Computed values

Crystal; Symmetry; System; Theory; Bi–N nearest-neighbour bond length for charge -1 [Å]; Magnitude of the Bi displacement from its lattice site for defect charge -1 [Å]; Bi–N nearest-neighbour bond length for charge -2 [Å]; Magnitude of the Bi displacement from its lattice site for defect charge -2 [Å]
ScAl7N8; Cm; Bi on Sc's site, an ordered alloy; DD-RSH-CAM; 2.20; 0.31; 2.22; 0.44